First-principles data

formula  system  theory  remark  Bader atomic charge q(Mo) in the electronic ground state [e]  Bader charge of Mo with the core hole (hole charge included) [e]  range of initial-state Mo 3d5/2 core-level shifts among like atoms (max − min) [eV]
bare Mo(110)  surface Mo atom (bonded to 10 Mo, and to Cl of the adsorbate; 0.1 Å above the adsorbate-free surface's top heavy atom; one of 7 alike) beside the adsorbed product of the step MoCl4* → MoCl3* + Cl* (earlier: MoCl5 dissociates at its bond to Cl), coverage 0.89 per nm²  r2SCAN on r2SCAN+rVV10 geometries  the product may have lower forms  0.08  -0.34  0.16